L10 NiFe (P4/mmm), (101) surface, 6.2 Å film by PET-OMat-S (machine-learned potential) → surface energy σ 2.16 J/m2
cubic BAs (F-43m), neutral As interstitial, 54-atom cell by GGA-PBE → maximum host-atom displacement 0.841 Å
BiSbTe3 (R3m), sheet, 1 layer by r2SCAN+D3(BJ) → mean nearest-neighbour (NN) spacing 3.054 Å, vertical height h between the lowest and highest atoms 7.471 Å, unit-cell parameter a 4.316 Å
NaLiAsPN4 (I-4), O substituting for N, 1 in 16 by GGA-PBEsol → energy of substitution -1.71 eV
LiNbO3-type lithium metatantalate, mercury atom occupying a lithium lattice site (Hg$_{\mathrm{Li}}$), substitution level 1/8 by PET-OMat-S+D3(BJ) (machine-learned potential) → energy of substitution 5.24 eV
CaCdF$_4$ (R$\bar{3}$m) by PET-MAD-S 1.6 (machine-learned potential) → ΔE$_f$ -3.40 eV/atom
ordered In$_{0.8}$Al$_{0.2}$P (R3m) by PET-MAD-S 1.6 (machine-learned potential) (remark: without LO-TO splitting) → highest optical phonon frequency at Γ 439 cm⁻¹
NiHfO$_3$ (R$\bar{3}$) by GGA-PBE → largest single-site spin moment (m$_{max}$) 1.572 μB